At the DFT-r2SCAN level, LaIrSnH2 [P63/mmc] shows a net magnetic moment μ of 0.1 Bohr magnetons per atom. At the DFT-r2SCAN level, Mn2Ni3IrGa2 [P-4m2] shows a net magnetic moment μ of 1.2 Bohr magnetons per atom. According to DFT-r2SCAN, orthorhombic AuPd5 [Cmmm] has a net magnetic moment μ of 0.2 Bohr magnetons per atom. At the r2SCAN+U level, monoclinic KMnGa2(PO4)3·2H2O [C2/c] shows a net magnetic moment μ of 0.2 Bohr magnetons per atom. At the DFT-r2SCAN level, Ba3Mg4In4 [Immm] shows a net magnetic moment μ of 0.0 Bohr magnetons per atom. According to DFT-r2SCAN, monoclinic Gd4O7BCl [P21/c] has a net magnetic moment μ of 0.0 Bohr magnetons per atom. According to r2SCAN+U, RaV2(P2O7)2 [P-1] has a net magnetic moment μ of 0.2 Bohr magnetons per atom. According to r2SCAN+U, triclinic Fe2Mo3O12 (ferric molybdate) [P-1] has a net magnetic moment μ of 0.0 Bohr magnetons per atom.